| crystal | system | theory | remark | E<sub>seg</sub> at the most stable site vs. the same site type in bulk CoSi<sub>2</sub> (negative if bound) [eV] |
|---|---|---|---|---|
| interstitial F at the Σ9 (221)[1-10] symmetric tilt grain boundary in fluorite CoSi2 | 0.79 solute atoms per nm² | RPBE | not checked against measurements | -1.53 |